crystal	space group	system	theory	remark	result
bare Ru(0001)	-	ordered monolayer of the phosphonic acid C10H6F17O3P (R-PO(OH)2 → RPO3H* + ½ H2, R = 1H,1H,2H,2H-perfluorodecyl), 3.17 molecules per nm², 2 per cell	BEEF-vdW on rev-vdW-DF2 geometries	not checked against measurements	reaction energy per molecule relative to the uncoated surface and gas-phase molecules (negative = favorable) -2.30 eV; work function of the bare surface 5.23 eV
gaseous CoOBr	-	name: bromooxocobalt	binary-encounter-Bethe (BEB) theory on G0W0 levels//ωB97X-D3(BJ)	not checked against measurements	total electron ionization cross section at 100 eV 8.74 Å²; total electron ionization cross section at 200 eV 7.40 Å²; total electron ionization cross section at 500 eV 4.69 Å²; total electron ionization cross section at 1000 eV 2.96 Å²
amorphous InGaO_x (In/Ga = 3/1)	-	Ga atom (bonded to 4 O at 1.83 to 1.87 Å), defect-free, quenched sample 6	r2SCAN with semicore states	such values missed their lab check; a learned potential made the glass	⁷¹Ga C_Q -15.8 MHz
hafnium diboride (HfB2)	P6/mmm	Ag hopping between interstitial positions	RPBE on r2SCAN geometries	not checked against measurements; may not be converged with the cell's size; a lower path may be missing	formation energy of the highest transition state for Ag migration, referenced to bulk Ag 14.34 eV
amorphous In-Ga oxide (In:Ga = 1:5)	-	Ga atom (bonded to 4 O; 2.87 Å from the defect) at an O vacancy holding one H (charge +1; as H on metal; the missing O was bonded to 1 In and 2 Ga; nearest metals Ga at 1.6 Å, In at 2.3 Å, Ga at 2.7 Å, Ga at 2.9 Å and Ga at 3.2 Å)	DFT (r2SCAN)	such values missed their lab check; a learned potential made the glass; includes a lasting rearrangement of the glass	⁷¹Ga C_Q 25.6 MHz; EFG asymmetry parameter η 0.68
reaction Hf(cyclo[CCHCHCHCH])Cp(NH)Cl* → Hf(cyclo[CCHCHCHCH])(NH)Cl* + (Cp)* on Hf/N-terminated HfN(100)	-	-	harmonic transition-state theory on RPBE//rev-vdW-DF2	-	log10 of the forward rate constant in s⁻¹ at 200 °C -5.7; log10 of the forward rate constant in s⁻¹ at 300 °C -2.5; log10 of the forward rate constant in s⁻¹ at 400 °C -0.2; log10 kb (s⁻¹ per site, unit coverages) at 300 °C -4.3
amorphous phase of MgSiO3	-	reaction Mg-O + NH3 → Mg-NH2 + H-O of one molecule with one Mg-O bond, at one 1.88 Å bond picked for a low product, with the attacked Mg bonded to 4 O, and the leaving O to 1 Si and 2 Mg at angles of 118° and 119° to the bond	r2SCAN+rVV10	barely checked against measurements; a learned potential made the glass; other bonds change too; probably about 0.2 eV too low, to judge by coupled cluster on molecules; the search is unsure in glasses with a metal; the attacked bond doesn't fully break	TS energy (relative to the isolated molecule and bare glass) 0.99 eV; activation energy Ea from the lowest-energy pre-reaction state at the bond 2.21 eV
fluorinated bixbyite Y2O3(111) slab with 3.1 bridge-site F atoms per nm² of surface	-	surface Y atom (bonded to 5 O, and to O of the adsorbate; 1.4 Å below the adsorbate-free surface's top heavy atom; one of 3 alike) beside reacted acetic acid (split into C2H3O2 (on Y) and H (on O)), coverage 0.52 per nm²	HSE06 ΔSCF on r2SCAN+rVV10 geometries	its lab check passed, but had no case like this; its calibration, in a metal, may not carry over; other products may be lower; less sure for a transition metal in a compound	EB(Y 3d5/2) (adsorbate-free surface E_vac = 0, calibrated to one experimental line) 161.54 eV